Computed values

Compound  Case  Method  Remark  Energy of the transition state relative to the gas-phase reactant [eV]
elementary step Mo(CH$_2$CHCH$_2$)$_4$* → Mo(CH$_2$CHCH$_2$)$_3$* + CH$_2$CHCH$_2$* on Mo(110) at an O precoverage of 11.4 nm⁻²  A = 1.75 nm²  RPBE//rev-vdW-DF2  the layer has a lower arrangement that the search missed  3.59